| Crystal | Space group | Method | Remark | top zone-centre optical mode [1/cm] |
|---|---|---|---|---|
| Ba2MgF6 | P-3m1 | SevenNet-0+D3(BJ) (machine-learned potential) | without LO-TO splitting | 429 |
| Fe2Pd4CuPt | Cmmm | MACE-MPA-0 (machine-learned potential) | without LO-TO splitting | 231 |